At the r2SCAN level, delta-Pd2Al3 shows a spin polarisation of the current, negative for the minority spin of 0.00 %, a lowest plasma frequency of any direction of 5.01 eV, a highest plasma frequency of any direction of 6.29 eV, a resistivity times mean free path of 14.6 10⁻¹⁶ Ω m², a resistivity times mean free path, along the best axis of 12.9 10⁻¹⁶ Ω m² and a resistivity times mean free path, along the worst axis of 19.8 10⁻¹⁶ Ω m².

At the r2SCAN level, Mg3Ag6In (P2_1/m, No. 11) shows a spin polarisation of the current, negative for the minority spin of 0.00 %, a lowest plasma frequency of any direction of 6.24 eV, a highest plasma frequency of any direction of 7.35 eV, a resistivity times mean free path of 12.7 10⁻¹⁶ Ω m², a resistivity times mean free path, along the best axis of 10.8 10⁻¹⁶ Ω m² and a resistivity times mean free path, along the worst axis of 14.8 10⁻¹⁶ Ω m².

At the r2SCAN level, Mg2Ni3Zn (P63/mmc) shows a spin polarisation of the current, negative for the minority spin of 0.00 %, a lowest plasma frequency of any direction of 3.66 eV, a highest plasma frequency of any direction of 5.06 eV, a resistivity times mean free path of 10.7 10⁻¹⁶ Ω m², a resistivity times mean free path, along the best axis of 7.6 10⁻¹⁶ Ω m² and a resistivity times mean free path, along the worst axis of 13.4 10⁻¹⁶ Ω m².

At the r2SCAN level, Ti4GaC3 (P63/mmc) shows a spin polarisation of the current, negative for the minority spin of 0.00 %, a lowest plasma frequency of any direction of 1.64 eV, a highest plasma frequency of any direction of 3.66 eV, a resistivity times mean free path of 23.3 10⁻¹⁶ Ω m², a resistivity times mean free path, along the best axis of 17.2 10⁻¹⁶ Ω m² and a resistivity times mean free path, along the worst axis of 76.9 10⁻¹⁶ Ω m².

According to r²SCAN+rVV10, Hg2SiF5 (Cm, No. 8) has a spin polarisation of the current, negative for the minority spin of 0.00 %, a root-mean-square Fermi velocity of 13.08 10⁵ m/s, a lowest plasma frequency of any direction of 0.11 eV, a resistivity times mean free path of 52.6 10⁻¹⁶ Ω m², a resistivity times mean free path, along the best axis of 17.6 10⁻¹⁶ Ω m² and a plasma frequency along a of 6.03 eV.

According to r²SCAN+rVV10, SrGa3Ge (I4mm, No. 107) has a spin polarisation of the current, negative for the minority spin of 0.00 %, a root-mean-square Fermi velocity of 9.89 10⁵ m/s, a lowest plasma frequency of any direction of 2.30 eV, a resistivity times mean free path of 19.0 10⁻¹⁶ Ω m², a resistivity times mean free path, along the best axis of 14.1 10⁻¹⁶ Ω m² and a resistivity times mean free path, along the worst axis of 63.5 10⁻¹⁶ Ω m².

At the r2SCAN level, Ca3Cu4Sn4 (Immm, No. 71) shows a spin polarisation of the current, negative for the minority spin of 0.00 %, a lowest plasma frequency of any direction of 3.49 eV, a highest plasma frequency of any direction of 4.17 eV, a resistivity times mean free path of 18.4 10⁻¹⁶ Ω m², a resistivity times mean free path, along the best axis of 15.4 10⁻¹⁶ Ω m² and a resistivity times mean free path, along the worst axis of 20.7 10⁻¹⁶ Ω m².

At the r2SCAN level, Ba2Ni3N2 (Aea2, No. 41) shows a spin polarisation of the current, negative for the minority spin of -11 %, a lowest plasma frequency of any direction of 0.65 eV, a highest plasma frequency of any direction of 3.43 eV, a resistivity times mean free path of 34.4 10⁻¹⁶ Ω m², a resistivity times mean free path, along the best axis of 13.7 10⁻¹⁶ Ω m² and a resistivity times mean free path, along the worst axis of 333.0 10⁻¹⁶ Ω m².

At the r2SCAN level, TiNbC2 (R-3m, No. 166) shows a spin polarisation of the current, negative for the minority spin of 0.00 %, a lowest plasma frequency of any direction of 5.80 eV, a highest plasma frequency of any direction of 6.03 eV, a resistivity times mean free path of 10.1 10⁻¹⁶ Ω m², a resistivity times mean free path, along the best axis of 9.5 10⁻¹⁶ Ω m² and a resistivity times mean free path, along the worst axis of 10.3 10⁻¹⁶ Ω m².

According to r2SCAN, BaCu4As2 (R-3m, No. 166) has a spin polarisation of the current, negative for the minority spin of 0.00 %, a lowest plasma frequency of any direction of 2.57 eV, a highest plasma frequency of any direction of 2.88 eV, a resistivity times mean free path of 36.2 10⁻¹⁶ Ω m², a resistivity times mean free path, along the best axis of 32.8 10⁻¹⁶ Ω m² and a resistivity times mean free path, along the worst axis of 45.9 10⁻¹⁶ Ω m².

At the r2SCAN level, NiAs-type ScTe shows a spin polarisation of the current, negative for the minority spin of 0.00 %, a lowest plasma frequency of any direction of 2.66 eV, a highest plasma frequency of any direction of 3.80 eV, a resistivity times mean free path of 20.2 10⁻¹⁶ Ω m², a resistivity times mean free path, along the best axis of 13.5 10⁻¹⁶ Ω m² and a resistivity times mean free path, along the worst axis of 26.8 10⁻¹⁶ Ω m².

According to r2SCAN, Sc3RhC4 (C2/m, No. 12) has a spin polarisation of the current, negative for the minority spin of 0.00 %, a lowest plasma frequency of any direction of 1.41 eV, a highest plasma frequency of any direction of 2.56 eV, a resistivity times mean free path of 42.4 10⁻¹⁶ Ω m², a resistivity times mean free path, along the best axis of 29.6 10⁻¹⁶ Ω m² and a resistivity times mean free path, along the worst axis of 87.7 10⁻¹⁶ Ω m².

At the r2SCAN level, Th5BS4 (I4/m, No. 87) shows a spin polarisation of the current, negative for the minority spin of 0.00 %, a lowest plasma frequency of any direction of 3.64 eV, a highest plasma frequency of any direction of 5.01 eV, a resistivity times mean free path of 17.2 10⁻¹⁶ Ω m², a resistivity times mean free path, along the best axis of 12.5 10⁻¹⁶ Ω m² and a resistivity times mean free path, along the worst axis of 21.1 10⁻¹⁶ Ω m².

At the r2SCAN level, Ti2Sn3 (P4/m, No. 83) shows a spin polarisation of the current, negative for the minority spin of 0.00 %, a lowest plasma frequency of any direction of 1.91 eV, a highest plasma frequency of any direction of 1.93 eV, a resistivity times mean free path of 27.1 10⁻¹⁶ Ω m², a resistivity times mean free path, along the best axis of 26.8 10⁻¹⁶ Ω m² and a resistivity times mean free path, along the worst axis of 27.9 10⁻¹⁶ Ω m².

At the r2SCAN level, Ca5Al2Bi6 (Pbam, No. 55) shows a spin polarisation of the current, negative for the minority spin of 0.00 %, a lowest plasma frequency of any direction of 0.83 eV, a highest plasma frequency of any direction of 2.05 eV, a resistivity times mean free path of 81.6 10⁻¹⁶ Ω m², a resistivity times mean free path, along the best axis of 60.9 10⁻¹⁶ Ω m² and a resistivity times mean free path, along the worst axis of 256.2 10⁻¹⁶ Ω m².

According to r²SCAN+rVV10, Th5As4Te (C2/m) has a spin polarisation of the current, negative for the minority spin of 0.00 %, a root-mean-square Fermi velocity of 5.07 10⁵ m/s, a lowest plasma frequency of any direction of 3.68 eV, a resistivity times mean free path of 17.9 10⁻¹⁶ Ω m², a resistivity times mean free path, along the best axis of 17.2 10⁻¹⁶ Ω m² and a resistivity times mean free path, along the worst axis of 19.0 10⁻¹⁶ Ω m².

According to r2SCAN, TaRh4Ga3 (I4/mmm, No. 139) has a spin polarisation of the current, negative for the minority spin of 0.00 %, a lowest plasma frequency of any direction of 1.61 eV, a highest plasma frequency of any direction of 4.97 eV, a resistivity times mean free path of 11.6 10⁻¹⁶ Ω m², a resistivity times mean free path, along the best axis of 8.1 10⁻¹⁶ Ω m² and a resistivity times mean free path, along the worst axis of 72.9 10⁻¹⁶ Ω m².

According to r2SCAN, Ti3ZnB4 (P-6m2, No. 187) has a spin polarisation of the current, negative for the minority spin of 0.00 %, a lowest plasma frequency of any direction of 1.69 eV, a highest plasma frequency of any direction of 4.66 eV, a resistivity times mean free path of 16.0 10⁻¹⁶ Ω m², a resistivity times mean free path, along the best axis of 11.5 10⁻¹⁶ Ω m² and a resistivity times mean free path, along the worst axis of 80.9 10⁻¹⁶ Ω m².

According to r2SCAN, LuBeGe (P-6m2) has a spin polarisation of the current, negative for the minority spin of 0.00 %, a lowest plasma frequency of any direction of 4.95 eV, a highest plasma frequency of any direction of 5.00 eV, a resistivity times mean free path of 14.2 10⁻¹⁶ Ω m², a resistivity times mean free path, along the best axis of 14.1 10⁻¹⁶ Ω m² and a resistivity times mean free path, along the worst axis of 14.3 10⁻¹⁶ Ω m².

According to r²SCAN+rVV10, PdPt4Sb2 (I4/mcm, No. 140) has a spin polarisation of the current, negative for the minority spin of 0.00 %, a root-mean-square Fermi velocity of 3.25 10⁵ m/s, a lowest plasma frequency of any direction of 2.90 eV, a resistivity times mean free path of 15.4 10⁻¹⁶ Ω m², a resistivity times mean free path, along the best axis of 10.9 10⁻¹⁶ Ω m² and a resistivity times mean free path, along the worst axis of 19.3 10⁻¹⁶ Ω m².

According to r2SCAN, Zr3InN (Pm-3m) has a spin polarisation of the current, negative for the minority spin of 0.00 %, a lowest plasma frequency of any direction of 2.24 eV, a highest plasma frequency of any direction of 2.24 eV, a resistivity times mean free path of 22.7 10⁻¹⁶ Ω m², a resistivity times mean free path, along the best axis of 22.7 10⁻¹⁶ Ω m² and a resistivity times mean free path, along the worst axis of 22.7 10⁻¹⁶ Ω m².